Computed values

CsKPtTe2 [Imm2, no. 44] by HISS → direction-averaged hole mass m_h (harmonic mean) 0.619 m_0, shear modulus (VRH average) 8.03 GPa, aggregate Young's modulus Y (VRH) 21.69 GPa, ν_VRH 0.351, polycrystalline longitudinal elastic wave velocity v_l 2.469 km s⁻¹, S-wave velocity of the polycrystalline material 1.183 km s⁻¹
Hf2Mn3Fe [R-3m, no. 166], Mn_Hf[0], 24-atom simulation cell, with respect to the elemental phases by hybrid DFT (HSE06) (remark: doubtful: it includes the strain energy of another functional's geometry) → E_form 0.59 eV
CdHg3Zn2Te6 [Pm, no. 6], V_Hg[0] (site 2 of 3), 24-atom simulation cell, with respect to the elemental phases by hybrid DFT (HSE06) (remark: doubtful: it includes the strain energy of another functional's geometry) → E_form 2.31 eV
MgSc14Hf [P4/mmm], neutral Sc vacancy (site 4 of 5), 32-atom cell, from the pure elements by hybrid DFT (HSE06) (remark: doubtful: it includes the strain energy of another functional's geometry) → E_form 1.95 eV
(110)-oriented In2PBi surface [I-42d, no. 122], film 6.7 angstroms in thickness by r2SCAN+SOC → surface energy σ 0.49 J m⁻²
Pb7S5SeTe [Imm2], neutral S vacancy (site 3 of 5), 28-atom cell, from the pure elements by hybrid DFT (HSE06) (remark: doubtful: it includes the strain energy of another functional's geometry) → E_form 2.03 eV
La2Fe2GeSi [P4mm, no. 99], Ga_Si, 1 in every 4 substituted by DFT (PBEsol) → D(E) averaged from about 0.4 eV below to about 0.4 eV above E_F 0.959 states/eV per atom
A15 Nb3Ir, Pt_Ir, doped with 25% platinum by hybrid DFT (HSE06) → D(E) averaged from about 0.4 eV below to about 0.4 eV above E_F 0.589 states/eV per atom
HfSn2S3Se3, Sn_Se[0] (next to 2 Hf and 1 Sn) in a sheet, 27-atom simulation cell by HISS (remark: doubtful) → EA 5.37 eV
(11-20)-oriented CaZnSbH surface [R3m, no. 160], film 6.4 angstroms in thickness by DFT (PBEsol) → EA 3.45 eV
stannite-type Cu2ZnSiTe4, Ti_Zn, 1 in every 5 substituted by r2SCAN0 (remark: doubtful) → calculated largest energy gap near the Fermi level 1.997 eV, calculated electronic gap between occupied and empty levels 1.997 eV; vs expt.: undoped Cu2ZnSiTe4 (tetragonal, I-42m): band gap = 1.47 eV
Mg2Si (magnesium silicide) [Pnma, no. 62], Cu_Mg (12-fold site), 1 in every 16 substituted by DFT (r2SCAN) → a-axis lattice constant 6.960 angstrom, lattice parameter b 4.130 angstrom, unit cell dimension c 7.925 angstrom, ⟨d_NN⟩ (dopant site, 12-fold coordination) 2.924 angstrom, relative change in mean atomic volume -2.916 %
Al5P2AsSb2 [Cm, no. 8] by ωB97X → calculated largest energy gap near the Fermi level 5.276 eV, calculated electronic gap between occupied and empty levels 5.276 eV
ordered Mg0.2Cd0.8S [I-4m2, no. 119] by hybrid DFT (HSE06) → a-axis lattice constant 4.135 angstrom, unit cell dimension c 29.13 angstrom, mass per unit volume 4.230 g cm⁻³, average distance from each atom to its closest neighbor 2.521 angstrom, minimum distance between any two atoms 2.462 angstrom
Ta5Cr [Cmmm, no. 65], V_Cr[0], supercell size: 24 atoms, chemical potential limit: Ta-rich by DFT (PBEsol) → E_form 2.81 eV
(10-11)-oriented RhPt surface [R-3m, no. 166], film 7.0 angstroms in thickness by DFT (PBEsol) → D(E) averaged from about 0.2 eV below to about 0.2 eV above E_F 1.842 states/eV per atom
Fe2Pt3 [Fdd2, no. 43], V_Pt[0] (site 1 of 2), supercell size: 30 atoms, chemical potential limit: Pt-rich by DFT (PBEsol) → E_form 1.59 eV
Ca3MgIn [Cmcm] by DFT (PBEsol) → frequency of the lowest Γ-point optical mode (negative values denote imaginary frequencies) 42.06 cm⁻¹
Zn2Ge2P3As [C2, no. 5] by DFT (r2SCAN) → shear modulus (VRH average) 52.82 GPa, aggregate Young's modulus Y (VRH) 130.5 GPa, highest Γ-point phonon frequency of the simulation cell 386.7 cm⁻¹, ν_VRH 0.235, polycrystalline longitudinal elastic wave velocity v_l 5.823 km s⁻¹, S-wave velocity of the polycrystalline material 3.427 km s⁻¹
Sn6GeO8 [P63mc], neutral Ge interstitial, 30-atom cell by DFT (r2SCAN) → calculated largest energy gap near the Fermi level 1.431 eV, calculated electronic gap between occupied and empty levels 0.045 eV
Al7P5As2 [Cm, no. 8] by PBEsol+SOC → calculated largest energy gap near the Fermi level 1.286 eV, calculated electronic gap between occupied and empty levels 1.286 eV
(100)-oriented RhPt8Al2 surface [C2/m, no. 12], film 13.3 angstroms in thickness by hybrid DFT (HSE06) → work function Φ 4.91 eV
Sc3Rh2In3 [P-62m, no. 189], Zn_In, 1 in every 9 substituted by DFT (r2SCAN) → substitutional energy 0.47 eV
Mn2Fe3Pt2Ni3 [P4mm, no. 99], Au_Ni (site 2 of 3), doped with 8.33% gold by DFT (r2SCAN) (remark: not the ground state) → a-axis lattice constant 2.732 angstrom, unit cell dimension c 17.44 angstrom, ⟨d_NN⟩ (dopant site, 12-fold coordination) 2.672 angstrom, relative change in mean atomic volume 1.249 %
Ba2Ga2O5 [C2/m, no. 12] by hybrid DFT (HSE06) → calculated VBM–CBM gap 4.53 eV
Ni6ZnAl8 [R-3], Cd substituting for Al (11-fold site), 1 in 16 by r2SCAN+rVV10 → D(E) averaged from about 0.4 eV below to about 0.4 eV above E_F 0.329 states/eV per atom
CsCl-type rhodium aluminide, Nb_Al, 1 in every 16 substituted by DFT (PBEsol) → substitutional energy 2.17 eV
ZrPt4Hg2Au2 [Imm2, no. 44] by r2SCAN-L (remark: doubtful: it includes the strain energy of another functional's geometry) → mixing energy relative to ZrPt4Au4 and ZrPt4Hg4 in the I4/mmm structure -1.455 meV per atom
La4AsPTe2 [Pmm2, no. 25] by HSE03 → bulk elastic modulus 64 GPa
HfCu4Zn4 [I4/mmm], (100) surface, 16.8 Å film by vdW-DF2 → calculated VBM–CBM gap 0.00 eV
La2Pt2Pd4B [I4/mmm, no. 139] by DFT (r2SCAN) → a-axis lattice constant 6.077 angstrom, unit cell dimension c 8.549 angstrom
Sb6SSe3Te5 [Cm, no. 8] by SevenNet-0+D3(BJ) (machine-learned potential) → bulk elastic modulus 41 GPa